Calculated properties

## Os$_3$Ba$_4$O$_{12}$ in R$\bar{3}$m, No. 166, double counting: following, bands: r2scan, kelvin: 300
r²SCAN+DMFT at 300 K, paramagnetic results
E$_g$ (DMFT, paramagnetic): 0.0 eV
maximum single-axis long-lived local moment of the paramagnetic phase from DMFT: 1.24 μB
highest DMFT-calculated instantaneous local moment along the quantization axis: 2.03 μB